DFT results

r²SCAN run on ilmenite-type KSbO3 finished: calculated band gap = 3.56 eV
HSE (25% exact exchange, 33% in cubic BN) defect energies in mass action run on synthetic diamond (C) grown at 1700 °C and containing boron impurities at 10^20.03 per cm³ (remark: in holes, at the solubility limit) finished: log10 of the doping limit per cm³ = 18.43
r²SCAN run on InSe: monolayer InSe with 1 F and 2 O added, structure eb7f5a finished: energy from the start = -0.03 eV
r²SCAN run on Ba3Sb2O3 (P63mc) finished: net magnetic moment = 0.00 μB/atom